Compound	Space group	Functional	Remark	Result
K2CoBr4	P2_1/m, No. 11	r2SCAN+U	-	cell volume per atom 33.6 A^3/atom
AgAuSe2	P2_1/c, No. 14	HSE06	-	calculated smallest direct gap 0.52 eV; theoretical density 8.22 g/cc; energy above the convex hull of competing phases 36 meV per atom
Cs5H23	P3, No. 143	HSE06	-	calculated band-gap energy 3.43 eV
Ta2CrOs	Fm-3m, No. 225	r²SCAN	-	shear modulus G 129 GPa; modulus of elasticity 335 GPa
lithium manganese oxide	I4_1/amd, No. 141	r²SCAN	-	maximum local moment m_max 2.83 μ_B; net magnetization 0.00 T; magnitude of the spin polarization at the Fermi level 0.0 %; energy gain of the FM state over the most stable alternative spin configuration -42 meV per magnetic atom
BaMnF3	Pm-3m	r2SCAN+U	-	net magnetization 0.00 μB/atom
CuNiO2	P3_121, No. 152	r²SCAN	the magnetic order is undecided	maximum local moment m_max 1.53 μ_B; net magnetization 0.00 T
CaMg2F6	P6_3/mcm, No. 193	r²SCAN	-	theoretical density 2.97 g/cc; energy above the convex hull of competing phases 39 meV per atom; E_coh per atom 5.13 eV/atom